DFT results

Crystal  Case  Functional  Remark  0 K thermochemical limit for the reaction [eV]
gas-phase dissociative electron attachment e⁻ + B(allyl)Me2 → BMe2 + allyl⁻  -  ωB97M-V//ωB97X-D3(BJ)  not checked against measurements  3.30
dissociative ionization of gas-phase CrO2Cl2 by electron impact to give CrOCl2⁺ + O + 2e⁻  -  r2SCAN-D4//ωB97X-D3(BJ)  not checked against measurements; the double hybrid and the other functionals disagree  14.72
polar dissociation of an isolated CF2ClBr molecule to CF2Cl⁺ and Br⁻ by electron impact  -  ωB97M-V//ωB97X-D3(BJ)  not checked against measurements  7.89
gas-phase ion-pair formation e⁻ + nPrNH2 → nPr⁺ (rearranged) + NH2⁻ + e⁻  parent molecule: propylamine  B2GP-PLYP-D3(BJ)//ωB97X-D3(BJ)  not checked against measurements  10.04
gas-phase ion-pair formation e⁻ + GaCl(NMe2) → GaCl⁻ + NMe2⁺ + e⁻  -  CCSD(T)//ωB97X-D3(BJ)  not checked against measurements; a ground state's spin is unsure; the ion is taken intact, though it has a lower isomer  9.66
dissociative ionization of gas-phase OsO4 by electron impact to give OsO3⁺ + O + 2e⁻  -  PBE0-D3(BJ)//ωB97X-D3(BJ)  not checked against measurements  15.61
ionizing electron–BCl2(NCO) collision in the gas phase that yields the BCl2 cation, a neutral NCO fragment and 2 free electrons  -  B2GP-PLYP-D3(BJ)//ωB97X-D3(BJ)  not checked against measurements  13.06
the gas-phase dissociative ionization e⁻ + GaCl3(SMe2) → GaCl3 + Me2S⁺ + 2 e⁻  -  ωB97M-V//ωB97X-D3(BJ)  not checked against measurements  9.71
gas-phase dissociative electron attachment e⁻ + MoMe → Mo⁻ + CH3  -  r2SCAN-D4//ωB97X-D3(BJ)  not checked against measurements  1.62
gas-phase dissociative ionization e⁻ + Mo(PMe3) → Mo + PMe3⁺ + 2 e⁻  -  ωB97M-V//ωB97X-D3(BJ)  not checked against measurements; a ground state's spin is unsure  8.18
gas-phase ion-pair formation e⁻ + AlMe2(OtBu) → AlMe(OtBu)⁺ + CH3⁻ + e⁻  -  B2GP-PLYP-D3(BJ)//ωB97X-D3(BJ)  not checked against measurements  9.62
the gas-phase dissociative ionization e⁻ + ZrF2Cl → ZrFCl⁺ + F + 2 e⁻  -  B2GP-PLYP-D3(BJ)//ωB97X-D3(BJ)  not checked against measurements  14.11
dissociative ionization of gas-phase POCl2 by electron impact to give PCl2⁺ + O + 2e⁻  -  CCSD(T)//ωB97X-D3(BJ)  not checked against measurements  13.39
gas-phase dissociative electron attachment e⁻ + SeCl(NHMe) → SeCl + NHMe⁻  -  ωB97M-V//ωB97X-D3(BJ)  not checked against measurements  2.07
gas-phase negative ion formation via e⁻ + H2Se → SeH + H⁻  -  r2SCAN-D4//ωB97X-D3(BJ)  not checked against measurements  2.60
dissociative electron attachment to gas-phase W(PF3)3 producing W(PF3)2⁻ and PF3  -  r2SCAN-D4//ωB97X-D3(BJ)  not checked against measurements  0.88
electron-induced heterolysis Sc(NH2)2 → Sc(NH2)⁺ + NH2⁻ in the gas phase  -  r2SCAN-D4//ωB97X-D3(BJ)  not checked against measurements  9.25
gas-phase negative ion formation via e⁻ + TaCl2I → TaCl2 + I⁻  -  r2SCAN-D4//ωB97X-D3(BJ)  not checked against measurements; a ground state's spin is unsure  0.38
dissociative electron attachment to gas-phase CoF(CO)2 producing CoF(CO)⁻ and CO  -  CCSD(T)//ωB97X-D3(BJ)  not checked against measurements  -0.88
the gas-phase dissociative electron attachment e⁻ + PH2(NHtBu) → PH(NHtBu) + H⁻  -  ωB97M-V//ωB97X-D3(BJ)  not checked against measurements  2.42
production of OH⁻ plus RhCl2 by dissociative attachment of a free electron to vapor-phase RhCl2(OH)  -  ωB97M-V//ωB97X-D3(BJ)  not checked against measurements; a ground state's spin is unsure  0.39
O⁺ fragment ion production via e⁻ + GaOF → GaF + O⁺ + 2e⁻ in the gas phase  -  r2SCAN-D4//ωB97X-D3(BJ)  not checked against measurements  16.68
gas-phase dissociative ionization e⁻ + Zr(iPr)Cl3 → ZrCl3⁺ + iPr + 2 e⁻  -  PBE0-D3(BJ)//ωB97X-D3(BJ)  not checked against measurements  10.41
gas-phase dissociative ionization e⁻ + SnMe2(OH)2 → SnMe2(OH) + OH⁺ + 2 e⁻  -  r2SCAN-D4//ωB97X-D3(BJ)  not checked against measurements  16.88